| compound | system | method | d_min(Ba–Te), q = +1 [angstrom] | off-center displacement of Ba (charge state +1) [angstrom] | d_min(Ba–Te), q = -1 [angstrom] | off-center displacement of Ba (charge state -1) [angstrom] |
|---|---|---|---|---|---|---|
| 2H-MoTe2 | barium incorporated on the molybdenum sublattice | r2SCAN+rVV10 | 3.09 | 0.11 | 3.08 | 0.14 |